the reaction SiH2F* → SiH2* + F* on Si-terminated NbSi2(10-12); RPBE//rev-vdW-DF2 (remark: not checked against measurements); reaction energy (each species adsorbed separately) -0.07 eV
hexagonal gallium nitride, N interstitial, charge -1, Cs symmetry, local vibrational mode: the 5th highest of 5, in a phonon gap; r2SCAN (remark: its lab check passed, but had no case like this); harmonic wavenumber 385 cm-1; harmonic wavenumber (¹⁵N in place of ¹⁴N at the defect's N) 379 cm-1
reaction Ni(CH2CHCH2)2(g) → Ni(s) + 3 C2H2(g) + 2 H2(g); optB88-vdW//rev-vdW-DF2 (remark: this method missed its lab check, putting depositions too far uphill); electronic reaction energy 6.02 eV; reaction free energy with each gas at 1 bar (200 °C) 2.68 eV; reaction free energy with each gas at 1 bar (300 °C) 2.11 eV; reaction free energy with each gas at 1 bar (400 °C) 1.53 eV
H loss from adsorbed PH2 to give PH* and H* on β-Mo2N(001) with Mo/N termination; rev-vdW-DF2 (remark: this method missed its lab check; the saddle is mainly another motion than the bond's breaking); activation barrier from the adsorbed reactant 0.03 eV